Calculated properties

compound; symmetry; functional; calculated Eg [eV]
CsAcS2; P63/mmc; r2SCAN; 3.17
Ba3Sr3AsP2Br3; Cm; HSE06; 2.10